DFT results

rMS-RPBEl predicts that YbPtSb [F-43m] has a volume of 23 Å³ per atom.
r²SCAN gives Hg<sub>4</sub>SSe<sub>2</sub>Te [C2/m] a volume of 24 Å³ per atom.
AM05 predicts that CoSnSi [P2<sub>1</sub>/m] has a volume of 15 Å³ per atom.
r²SCAN predicts that HgZn2S3 [C2] has a volume of 20 Å³ per atom.